HSE06 hybrid DFT predicts that tetragonal Hg2MgS5Zn2 (#119) has a calculated band-gap energy of 1.7 eV.
HSE06 hybrid DFT gives YCo2Zn (R3m) a calculated band-gap energy of 0.0 eV.
HSE12s+SOC gives Ag4CaAs2 (R-3m) a calculated band-gap energy of 0.0 eV.
evGW@r2SCAN predicts that monoclinic Al2InN4Sc (#12) (+1.6% biaxial strain in the (100) plane) has a calculated band-gap energy of 3.6 eV.
r2SCAN meta-GGA predicts that monoclinic BrClILi3 (#9) has a calculated band-gap energy of 5.0 eV.
LC-ωPBE predicts that rhombohedral Br6KNaPb2 (#146) (+2.4% uniaxial strain along [1-100]) has a calculated band-gap energy of 7.9 eV.
PBE0-1/3 gives antifluorite dipotassium monoxide (#225) a calculated band-gap energy of 4.5 eV.
rVV10 gives tetragonal vanadium(V) fluoride (#85) (at 3 GPa) a calculated band-gap energy of 3.1 eV.
SCAN0 predicts that zinc-blende boron monophosphide (#216) has a calculated band-gap energy of 2.8 eV. Experiment gives it a band gap of 2.02 eV.
SG4 gives Cu2CdTiS2Te2 (Fmm2) (at 2 GPa) (remark: doubtful: the gap is so narrow that the bands may be crossed or inverted) a calculated band-gap energy of 0.1 eV.
GLLB-SC predicts that trigonal AlGaSb2 (#156) (+1% uniaxial strain along [0001]) has a calculated band-gap energy of 0.5 eV.
DFT (PBEsol) predicts that trigonal Ge8PbSi3 (#156) (+0.75% shear strain between [1-100] and [11-20]) has a calculated band-gap energy of 0.0 eV.
PBEsol+DMFT gives tetragonal CoGeLa (#129) a calculated band-gap energy of 0.0 eV.
LDA+SOC gives tetragonal B2LaRu2 (#139) a calculated band-gap energy of 0.0 eV.
TASK gives monoclinic Br4CaI2Th (#5) a calculated band-gap energy of 4.1 eV.
optB86b-vdW predicts that tetragonal Nb4NiRu5Ti2 (#139) has a calculated band-gap energy of 0.0 eV.
DFT-LDA predicts that ZrSbSe (Immm) has a calculated band-gap energy of 0.0 eV.
HSE06+D3 predicts that trigonal Bi4Sb2Se3 (#164) (on the lattice of Bi4As2Se3) has a calculated band-gap energy of 0.8 eV.
HSE06 hybrid DFT predicts that orthorhombic Cd3HgS2Se2 (#25) has a calculated band-gap energy of 1.2 eV.
r2SCAN meta-GGA predicts that monoclinic GeN2OSi (#9) has a calculated band-gap energy of 4.5 eV.
HSE06 hybrid DFT predicts that rhombohedral Pt3Te2 (#155) has a calculated band-gap energy of 0.0 eV.
HSE06 hybrid DFT predicts that monoclinic Al4As5In4P3 (#8) has a calculated band-gap energy of 1.7 eV.
AM05 gives cubic AlSnV6 (#200) a calculated band-gap energy of 0.0 eV.
rev-vdW-DF2 gives tetragonal CdF2I2Rb2 (#139) (-1.5% biaxial strain in the (001) plane, other dimensions held) a calculated band-gap energy of 2.2 eV.
r2SCAN meta-GGA predicts that cubic gadolinium hexaboride (#221) has a calculated band-gap energy of 0.0 eV.
HSE06 hybrid DFT gives triclinic As3SbSiSnZn2 (#1) a calculated band-gap energy of 1.0 eV.
PBE0 predicts that cubic red copper oxide (#224) (+1% biaxial strain in the (110) plane) has a calculated band-gap energy of 2.8 eV. Experimentally, unstrained Cu2O (cubic, Pn-3m) has a band gap of 2.17 eV (298 K).
HSE06 hybrid DFT predicts that Sr4PbTeSe4 (I4/m) has a calculated band-gap energy of 2.3 eV.
r2SCAN meta-GGA gives cubic AuClRb2 (#225) (on the lattice of Cs2AuCl) a calculated band-gap energy of 3.7 eV.
HSE06 hybrid DFT predicts that cupric molybdate-III (remark: not the ground state) has a calculated band-gap energy of 2.7 eV.
r2SCAN-L gives cubic Cu4MgY (#216) a calculated band-gap energy of 0.0 eV.
DFT-LDA predicts that hexagonal GaHfZr (#194) has a calculated band-gap energy of 0.0 eV.